DFT results

Formula & Space group & Case & Theory & Density of states within about 0.2 eV of the Fermi level [states/eV per atom] \\
\hline
V2CrMn & Fm-3m & (110) surface, 6.1 Å film & DFT-PBEsol & 1.298 \\
WRh$_{3}$Al$_{2}$ & - & (101) thin film, ~11 Å thick ({301} of the parent tetragonal lattice) & DFT-PBEsol & 0.484 \\
ZrTi$_{2}$C$_{3}$ & I4/mmm, no. 139 & (100) facet, 9.4 Å slab & DFT-r2SCAN & 0.304 \\
Ti$_{4}$Rh$_{5}$Al & P4/mmm, no. 123 & (101) facet, 5.7 Å slab & DFT-r2SCAN & 0.846 \\